Computed values

RuTi (Pm-3m), Hf migration by the vacancy mechanism, on Ti's site, paired with a vacancy of Ti
functional: PBEsol on r²SCAN geometries
remark: not checked against measurements; activation energies built on it missed their lab check
migration energy for three-dimensional diffusion: 2.77 eV
highest saddle-point energy for solute jumps, relative to the most stable solute–vacancy pair: 2.77 eV